Calculated properties

Q: What does r²SCAN+rVV10 give for the band of the antisymmetric Si-O stretch of O bonded to two Si (one mode per cell) at the reacting site before the step O-SiMe3* + SiH(NMe2)3 → O-SiH(NMe2)2* + SiMe3(NMe2) (earlier: SiMe3(NMe2) binds at O-H and loses NMe2 as HNMe2) on α-cristobalite SiO2(101) with 4.9 single silanols per nm² (1.6 nm² cell) (remark: not checked against measurements)?
A: The infrared intensity (per cell, field normal to the surface) is 310 km/mol.